Simulation summary

r2SCAN on HSE06 geometries predicts that a Ru$_{\mathrm{Si}}$ center in 4H-SiC in P6$_{3}$mc, no. 186 (4H polytype, charge -1, spin 1/2, on the hexagonal site of Si, about Cs symmetry, nucleus: Ru with 4 C at 2.00 to 2.07 Å, part of the defect and with the most spin) (remark: transition-metal guests' couplings missed their lab check; the orbital term is left out, and may be large) has a ¹⁰¹Ru Fermi-contact hyperfine parameter of 30.6 MHz and an axial HFC constant b for Ru-101 (A$_{parallel}$ = a + 2b) of -26.2 MHz.
r2SCAN on HSE06 geometries gives a Ru$_{\mathrm{Ti}}$ center in tetragonal SrTiO$_{3}$ (charge +1, spin 3/2, about C1 symmetry, nucleus: Ru with 6 O at 1.90 to 1.96 Å, part of the defect and with the most spin) (remark: transition-metal guests' couplings missed their lab check; some of the distortion may be the host's own; the orbital term is left out, and may be large) a ¹⁰¹Ru Fermi-contact hyperfine parameter of 64.5 MHz and an axial HFC constant b for Ru-101 (A$_{parallel}$ = a + 2b) of 0.08 MHz.